[r2SCAN+rVV10] hydroxylated monoclinic HfO₂ (1̄11) facet with 2.3 terminal OH and 2.3 μ-OH groups per nm², In atom (bonded to 3 Cl, and to 2 O of the surface) of intact adsorbed InCl3, adsorbed at a surface density of 0.76 × 10¹⁴ per cm²: smallest bonded In–Cl distance = 2.35 angstrom, distance from In to its farthest bonded Cl neighbor = 2.54 angstrom, d_min(In_ads–O_surf) = 2.12 angstrom, longest In–O bond length to the surface = 2.29 angstrom, vertical distance above the highest heavy atom of the adsorbate-free surface = 0.8 angstrom